Within DFT-PBEsol, Ni2B (space group I4/mcm, #140) (+2.25% [001]/[100] shear strain) is found to have a theoretical E_gap of 0.00 eV. Experimentally, unstrained Ni2B (I4/mcm) has a band gap of 0 eV (metallic, no gap).

Within TM, Nb2C (space group P-3m1, #164) (ε_biax = +2.25% in the (10-10) plane, all other strains zero) is found to have an average DOS within approximately ±0.2 eV of the Fermi level of 0.413 states/eV per atom, a mean Fermi speed of 2.928 10⁵ m/s, an energy relative to the unstrained structure of 22.65 meV/atom and an average in-plane stress (σxx + σyy)/2 (tensile > 0) of 11.16 GPa.

Within DFT-r2SCAN, La2Fe17 (space group R-3m, #166) is found to have an average DOS within approximately ±0.4 eV of the Fermi level of 0.681 states/eV per atom, a near-EF spin polarization of -56.08 % and a max. atomic spin moment ms of 2.724 Bohr magnetons.

ZrGaNi6 (space group P4/mmm) was studied in DFT-HSE06 (remark: without LO-TO splitting), where its highest-frequency Γ mode without LO–TO splitting equals 256 cm⁻¹.

ZnAg (space group Fd-3m, #227) was studied in r²SCAN+SOC, where its average DOS within approximately ±0.2 eV of the Fermi level equals 0.263 states/eV per atom.

Within rev-vdW-DF2, TiMo3Se6Te2 (space group Cm) is found to have an average DOS within approximately ±0.4 eV of the Fermi level of 0.346 states/eV per atom.

Within DFT-HSE06, Hg3Zn3S4Se2 (space group P3m1, #156) (uniaxial strain ε = -0.75% along [11-20]) is found to have a cell volume per atom of 23.9 Å^3/atom.

Ba2Pt3CuSn4 (space group P-4m2, #115) was studied in PET-OMAD-S (machine-learned potential), where its cell volume per atom equals 23.5 Å^3/atom.

MgGeIn2O5 (space group P3m1) was studied in TASK, where its theoretical Eg^dir equals 2.319 eV.

TaMoRh8 (space group Cmmm, #65) (ε_biax = +2% in the (001) plane, all other strains zero) was studied in DFT-r2SCAN, where its ⟨dNN⟩ equals 2.722 Å, its shortest Rh–X distance (X in the first shell) equals 2.676 Å and its longest Rh bond length in the first coordination shell equals 2.811 Å.

Within DFT-PBEsol, BaVS2H (space group P4/mmm, #123) is found to have a net magnetization of 0.00 Bohr magnetons per atom.

Sb2S7 (space group P-1, #2) was studied in HSE06+D3(BJ), where its theoretical Eg^dir equals 1.993 eV.

AuSbSe (space group C2/m, #12) was studied in DFT-PBEsol, where its E_f equals -0.10 eV per atom.

Rb4In4Po3Te (space group Cm) was studied in DFT-r2SCAN, where its cell volume per atom equals 41.6 Å^3/atom.

MnFe14Co (space group Cmmm, #65) (uniaxial strain ε = -0.5% along [100]) was studied in PET-OMat-S (machine-learned potential), where its cell volume per atom equals 11.4 Å^3/atom.

La4OsRhFe2Si8 (space group Cm, #8) was studied in optPBE-vdW, where its average DOS within approximately ±0.4 eV of the Fermi level equals 0.551 states/eV per atom.